Computed values

| crystal | space group | case | theory | electronic DOS in a window of about ±0.2 eV centered on the Fermi energy [states/eV per atom] |
|---|---|---|---|---|
| ZrSeTe | #12 | uniaxial strain ∥ [100]: +1.6% | vdW-DF-cx | 0.146 |